Computed values

In2Ga4N5As (P3), neutral In interstitial, 36-atom cell, from the pure elements; DFT (LDA) (remark: doubtful: it includes the strain energy of another functional's geometry); defect formation energy 6.77 eV
InScS₂ (R3̄m); PET-OMAD-S (machine-learned potential) (remark: without LO-TO splitting); top optical phonon 316 cm⁻¹
PdCo₂La₆ (P3̄1m); HSE12s; calculated band gap 0.00 eV
FeYF₆ (Fm3̄m), (001) face, 8.2 Å thick film; DFT-HSE06; mean distance to the nearest neighbour 1.953 Å; distance between the film's outermost nuclei 8.189 Å; shortest distance between two atoms 1.767 Å
BaAg2SnS3Se (P1), P substituting for Se, 1 in 4; DFT-r2SCAN; lattice constant a 6.446 Å; lattice constant b 6.431 Å; lattice constant c 6.504 Å; mean distance from the doped site to its 2 nearest neighbours 2.433 Å; change in volume per atom -1.670 %
LiRbTe (P4/nmm); DFT-HSE06; shear modulus (Hill average) 11.30 GPa; Young's modulus (Hill average) 28.26 GPa; elastic constant C11 37.23 GPa; elastic constant C12 9.18 GPa; elastic constant C13 12.29 GPa; elastic constant C33 28.30 GPa
SnMgGe₂O₆ (C2/c), (001) face, 5.4 Å thick film; r²SCAN+rVV10; ionization potential 6.32 eV
NbGe (P2₁3); DFT (LDA) (remark: doubtful: it includes the strain energy of another functional's geometry); energy of formation -0.42 eV per atom